DFT results

With RPBE, we obtain for HfTaC (space group R3m) a near-Fermi-level density of states (DOS, window half-width ≈ 0.2 eV) of 0.630 states/eV per atom and an average v_F of 4.036 10⁵ m/s. Calculations on HfTe2 (hafnium ditelluride) (space group P-3m1) (+3.6% biaxial strain in the (0001) plane) with DFT (LDA) yield a near-Fermi-level density of states (DOS, window half-width ≈ 0.2 eV) of 0.254 states/eV per atom and an average v_F of 4.114 10⁵ m/s. With DFT-r2SCAN, we obtain for Mo3Ir (space group Pm-3n) a near-Fermi-level density of states (DOS, window half-width ≈ 0.2 eV) of 1.100 states/eV per atom. With DFT-r2SCAN, we obtain for tetragonal Ba122 (space group I4/mmm) (+2.4% biaxial strain in the (001) plane) a near-Fermi-level density of states (DOS, window half-width ≈ 0.2 eV) of 0.547 states/eV per atom. With rev-vdW-DF2, we obtain for WHfSTe3 (space group P3m1) (on the lattice of WMoSTe3) a near-Fermi-level density of states (DOS, window half-width ≈ 0.2 eV) of 0.477 states/eV per atom. With DFT-PBE, we obtain for B2 NiAl (space group Pm-3m) a near-Fermi-level density of states (DOS, window half-width ≈ 0.2 eV) of 0.427 states/eV per atom. With DFT-PBE, we obtain for CuAgLa (space group P-6m2) (+1.5% shear strain between [1-100] and [11-20]) a near-Fermi-level density of states (DOS, window half-width ≈ 0.2 eV) of 0.716 states/eV per atom, an average v_F of 4.757 10⁵ m/s, an E_strain of 0.058 meV atom⁻¹ and a shear stress σ_s of 0.110 GPa. Calculations on epsilon-SnCu3 (space group Pmmn) (+1.2% biaxial strain in the (001) plane) with DFT-PBEsol yield a near-Fermi-level density of states (DOS, window half-width ≈ 0.2 eV) of 0.263 states/eV per atom and a direction-averaged in-plane stress σ_ip (positive for tension) of 1.792 GPa. With DFT-PBEsol, we obtain for hcp Co (space group P63/mmc) a near-Fermi-level density of states (DOS, window half-width ≈ 0.2 eV) of 0.852 states/eV per atom, an average v_F of 3.471 10⁵ m/s, a spin polarization ratio near the Fermi energy of -62.02 %, a Voigt–Reuss–Hill shear modulus of 120.1 GPa, an E_VRH of 310.0 GPa and a C11 of 413.0 GPa. When it is measured, the shear modulus is 75 GPa, the Young's modulus is 211 GPa (in tension) and the C11 is 307.1 GPa (hcp, single crystal, 298 K, adiabatic). With DFT-PBE, we obtain for Zn3CuO4 (space group P3m1) a near-Fermi-level density of states (DOS, window half-width ≈ 0.2 eV) of 0.422 states/eV per atom, a spin polarization ratio near the Fermi energy of -38.05 % and a highest spin moment of any atom of 0.250 μ_B. With DFT-r2SCAN, we obtain for ScTe (scandium monotelluride) (space group P63mc) a near-Fermi-level density of states (DOS, window half-width ≈ 0.2 eV) of 1.567 states/eV per atom and an average v_F of 1.657 10⁵ m/s. Calculations on PbNbO3 (space group Pm-3m) with DFT-PBEsol yield a near-Fermi-level density of states (DOS, window half-width ≈ 0.2 eV) of 0.398 states/eV per atom. Calculations on Nb2ZrCN2 (space group P3m1) with DFT-PBEsol yield a near-Fermi-level density of states (DOS, window half-width ≈ 0.2 eV) of 0.426 states/eV per atom. Calculations on fcc niobium with DFT-PBE yield a near-Fermi-level density of states (DOS, window half-width ≈ 0.2 eV) of 1.532 states/eV per atom, an average v_F of 4.894 10⁵ m/s and an energy relative to the body-centred cubic (bcc) structure of 323.8 meV atom⁻¹. Calculations on AuCu3-type Pd3Sc with WC yield a near-Fermi-level density of states (DOS, window half-width ≈ 0.2 eV) of 0.659 states/eV per atom and an average v_F of 3.650 10⁵ m/s. Calculations on TaZrSi2 (space group Pmmm) with DFT-r2SCAN yield a near-Fermi-level density of states (DOS, window half-width ≈ 0.2 eV) of 0.473 states/eV per atom and an average v_F of 6.229 10⁵ m/s.